{"compound": "3C-SiC", "space_group": "F-43m", "method": "LDA", "remark": "doubtful: it includes the strain energy of another functional's geometry", "relative energy vs. the P3m1 polymorph [meV per atom]": -0.21}
{"compound": "CuAu-I ordered GaInAs2", "method": "GGA-PBE", "relative energy vs. the P3m1 polymorph [meV per atom]": -18.42}
{"compound": "B2 CuTi", "space_group": "Pm-3m, cubic", "system": "starting prototype: CsCl", "method": "GGA-PBE", "remark": "doubtful: it includes the strain energy of another functional's geometry", "relative energy vs. the P3m1 polymorph [meV per atom]": -138.6}
{"compound": "ZnS", "space_group": "P63/mmc, hexagonal", "method": "GGA-PBEsol", "remark": "doubtful: it includes the strain energy of another functional's geometry", "relative energy vs. the P3m1 polymorph [meV per atom]": 290.4}
{"compound": "SiGe", "space_group": "P63/mmc, hexagonal", "method": "GGA-PBE", "remark": "doubtful: it includes the strain energy of another functional's geometry", "relative energy vs. the P3m1 polymorph [meV per atom]": 324.6}
{"compound": "InGaSe2", "space_group": "P4/ncc", "method": "PET-MAD-S 1.6 (machine-learned potential)", "remark": "doubtful: it includes the strain energy of another functional's geometry", "relative energy vs. the P3m1 polymorph [meV per atom]": 55.07}
{"compound": "ScInN2", "space_group": "I-42d, tetragonal", "method": "LDA", "remark": "doubtful: it includes the strain energy of another functional's geometry", "relative energy vs. the P3m1 polymorph [meV per atom]": 26.57}
{"compound": "Zn2SSe", "space_group": "P-4m2, tetragonal", "method": "GGA-PBE", "relative energy vs. the P3m1 polymorph [meV per atom]": -5.93}
{"compound": "ScBiO3", "space_group": "Pnma, orthorhombic", "method": "SevenNet-l3i5+D3(BJ) (machine-learned potential)", "relative energy vs. the P3m1 polymorph [meV per atom]": -165.0}
{"compound": "rock-salt GeC", "space_group": "Fm-3m", "method": "SevenNet-0 (machine-learned potential)", "relative energy vs. the P3m1 polymorph [meV per atom]": 795.7}